DFT-PBEsol gives a (110)-oriented surface of Hf2Se3 (hafnium selenide) (P21/m) (d_slab = 12.7 Å) (remark: doubtful: the cell's symmetry or starting geometry may have kept it from a lower structure) a work function of 3.4 eV.
DFT-PBEsol predicts that a (101)-oriented surface of Pt-Pd-Zn compound Pt5PdZn4 (P4/mmm) (d_slab = 11.1 Å) has a work function of 4.7 eV.
EV93 gives a (100)-oriented CdIn2GeAs4 surface (I-42m) (d_slab = 15.1 Å) a work function of 3.5 eV.
TM predicts that a (001)-oriented surface of Rh-Pt-Al compound RhPt8Al2 (C2/m) (d_slab = 11.8 Å) has a work function of 4.8 eV.
optPBE-vdW gives a (11-20)-oriented surface of Ba-Pt-Zn compound BaPtZn (P63/mmc) (d_slab = 8.8 Å) a work function of 3.1 eV.
DFT-PBEsol gives a slab model of the (100) surface of PdNiP (palladium nickel phosphide) (roughly 14 angstroms thick, using the ordered phase's crystallographic axes, outermost nickel atoms replaced by manganese) a work function of 4.7 eV.
DFT-r2SCAN gives a 2D form of Zr6S3Se8Cl (middle pair) (remark: doubtful) a work function of 5.0 eV.
PBEsol+SOC predicts that the (001) surface of AmP (Fm-3m) (14.0 Å film) has a work function of 3.7 eV.